{"compound": "Mg3BeSeTeS2", "space_group": "Cm, No. 8", "system": "+0.8% [010] uniaxial strain", "method": "r²SCAN", "low-frequency dielectric constant": 7}
{"compound": "molybdenum diarsenide (MoAs2)", "space_group": "C2/m, No. 12", "method": "optPBE-vdW", "calculated band gap [eV]": 0.0, "measured": "band gap 0 eV (a metal, no gap)"}
{"compound": "InSrN", "space_group": "P4/nmm, No. 129", "method": "r²SCAN", "density of electronic states g(E) within roughly 0.4 eV on either side of the Fermi level [states/eV per atom]": 0.153}
{"compound": "HgAsAlSeTe3", "space_group": "P1", "method": "LAK", "calculated direct gap Eg,dir [eV]": 1.370}
{"compound": "Al2Se2Te", "space_group": "I41md, No. 109", "system": "under 8 GPa pressure", "method": "vdW-DF-cx", "calculated band gap [eV]": 1.7}
{"compound": "In4SbN3", "space_group": "Pm-3m", "method": "GFN1-xTB (tight binding)", "mean atomic volume [Å3/atom]": 18}
{"compound": "V2PdO6", "space_group": "C2/m, No. 12", "method": "rMS-RPBEl", "remark": "doubtful: it includes the strain energy of another functional's geometry", "enthalpy of formation [eV atom⁻¹]": -1.8}
{"compound": "Sr2Hf3O8", "space_group": "C2/m", "system": "at 3 GPa", "method": "PBEsol", "remark": "without LO-TO splitting", "highest-frequency Γ mode without LO–TO splitting [cm-1]": 664}
{"compound": "ZrTeHI", "space_group": "R3m, No. 160", "method": "r²SCAN+D3(BJ)", "enthalpy of formation [eV atom⁻¹]": -1.1}
{"compound": "Ti3TeSe5", "space_group": "P31m, No. 157", "method": "LDA", "density of electronic states g(E) within roughly 0.4 eV on either side of the Fermi level [states/eV per atom]": 0.417}
{"compound": "SrLaO4", "space_group": "Cm", "system": "+2.25% biaxial strain in the (100) plane", "method": "r²SCAN", "remark": "doubtful: the average over energy may be far from the value at the Fermi level itself, and can even change the other way", "density of electronic states g(E) within roughly 0.2 eV on either side of the Fermi level [states/eV per atom]": 1.135}
{"compound": "B5P2AsBi2", "space_group": "C2, No. 5", "method": "r²SCAN", "remark": "doubtful", "effective mass of electrons [mₑ]": 0.28}
{"compound": "InGeScTe3", "space_group": "C2, No. 5", "method": "r²SCAN", "mean atomic volume [Å3/atom]": 29}
{"compound": "HfRb2Cl2I4", "space_group": "C2/m, No. 12", "method": "HSE06", "calculated direct gap Eg,dir [eV]": 3.428}
{"compound": "AlGaInP3", "space_group": "P3m1, No. 156", "method": "r²SCAN", "enthalpy of formation [eV atom⁻¹]": -0.5}
{"compound": "K4SeSO6", "space_group": "P3m1, No. 156", "method": "r²SCAN+D3(BJ)", "remark": "doubtful: the cell and its end members may not have kept one structure", "mixing energy relative to K2SO3 and K2SeO3 in the P-3m1 structure [meV/atom]": 1.191}
{"compound": "ordered Ba0.25Sr0.75CaSn", "space_group": "Pm, No. 6", "method": "r²SCAN", "effective mass of electrons [mₑ]": 0.25}
{"compound": "PdMg2H4", "space_group": "I4/mmm, No. 139", "method": "r²SCAN", "density of electronic states g(E) within roughly 0.2 eV on either side of the Fermi level [states/eV per atom]": 0.114}
{"compound": "GaAlSc", "space_group": "I4/mmm, No. 139", "method": "PBEsol", "mean atomic volume [Å3/atom]": 18}
{"compound": "Zn5MgS3Te3", "space_group": "P3m1, No. 156", "method": "r²SCAN", "remark": "without LO-TO splitting", "highest-frequency Γ mode without LO–TO splitting [cm-1]": 388}
{"compound": "Cd4SnSeTe4", "space_group": "R3m, No. 160", "method": "r²SCAN", "theoretical density [g/cm³]": 5.386, "mean NN distance [Å]": 2.812, "a [Å]": 4.566, "c [Å]": 59.33, "mean bond length between the Sn site and its 4 nearest neighbours [Å]": 3.115}
{"compound": "Cd3BeS2Se2", "space_group": "R3m", "method": "LDA", "calculated direct gap Eg,dir [eV]": 0.858}
{"compound": "ScGaCO", "space_group": "R-3m", "method": "r²SCAN", "harmonic mean of the directional hole effective masses [mₑ]": 0.299}
{"compound": "Zr3TiO8", "space_group": "P-43m", "method": "PBEsol+DMFT", "maximum long-time d-shell magnetic moment in the paramagnetic phase [μ_B]": 0.000, "highest instantaneous on-site magnetic moment of the d electrons [μ_B]": 1.180}
{"compound": "Mg4S2SeTe", "space_group": "Amm2", "method": "r²SCAN+SOC", "calculated direct gap Eg,dir [eV]": 2.145}
{"compound": "RuAl7", "space_group": "P2/m", "method": "HSE06", "mean atomic volume [Å3/atom]": 15}
{"compound": "SnSc2As", "space_group": "R-3m, No. 166", "method": "HISS", "density of electronic states g(E) within roughly 0.2 eV on either side of the Fermi level [states/eV per atom]": 0.263, "avg. Fermi velocity vF [10⁵ m/s]": 7.103}
{"compound": "YZrSnC", "space_group": "P-3m1", "method": "r²SCAN", "density of electronic states g(E) within roughly 0.2 eV on either side of the Fermi level [states/eV per atom]": 0.377}
{"compound": "Ti4HfSc", "space_group": "P-6, No. 174", "method": "PET-OMAD-S (machine-learned potential)", "K0 [GPa]": 90}
{"compound": "TiSiO4", "space_group": "I-4m2", "method": "AM05", "K0 [GPa]": 210}
{"compound": "Cd2MgS3", "space_group": "P3m1, No. 156", "system": "ε_biax = -3% in the (0001) plane, all other strains zero", "method": "r²SCAN+D3(BJ)-ATM", "orientationally averaged electronic relative permittivity εr,∞": 4.816, "mean long-wavelength refractive index": 2.194, "optical birefringence (extraordinary minus ordinary)": 0.023}
{"compound": "half-Heusler CoZrAs", "method": "HSE06", "mean atomic volume [Å3/atom]": 16}